First-principles data

1. Al7BN8 (Cm, #8), Ti_Al defect, atomically ordered alloy, substitution at the 4b Wyckoff site, 4 neighbouring N atoms, average site–N distance 1.90 Å: hybrid DFT (HSE06) distance from the Ti atom to its nearest neighbour, N (charge +1) 1.87 Å, displacement of the Ti atom from the lattice site (charge +1) 0.07 Å, distance from the Ti atom to its nearest neighbour, N (charge 0) 1.96 Å, displacement of the Ti atom from the lattice site (charge 0) 0.09 Å, distance from the Ti atom to its nearest neighbour, N (charge -1) 2.01 Å, displacement of the Ti atom from the lattice site (charge -1) 0.25 Å
2. orthorhombic tritantalum pentanitride, Ti_i defect: DD-RSH-CAM (remark: this charge state isn't settled) distance from the Ti atom to its nearest neighbour, N (charge +4) 2.08 Å, distance from the Ti atom to its nearest neighbour, N (charge +3) 2.21 Å, distance from the Ti atom to its nearest neighbour, N (charge +2) 2.24 Å
3. w-indium mononitride, Ti_In defect: DD-RSH-CAM distance from the Ti atom to its nearest neighbour, N (charge +1) 1.94 Å, displacement of the Ti atom from the lattice site (charge +1) 0.01 Å
4. GaAl7N8 (Cm), interstitial Ti, an ordered alloy: DFT (r2SCAN) (remark: this charge state isn't settled) distance from the Ti atom to its nearest neighbour, N (charge +1) 2.09 Å
5. β-Si3N4 (P63/m), Ti on Si's site: DFT (r2SCAN) distance from the Ti atom to its nearest neighbour, N (charge 0) 1.88 Å, displacement of the Ti atom from the lattice site (charge 0) 0.08 Å, distance from the Ti atom to its nearest neighbour, N (charge -1) 1.93 Å, displacement of the Ti atom from the lattice site (charge -1) 0.20 Å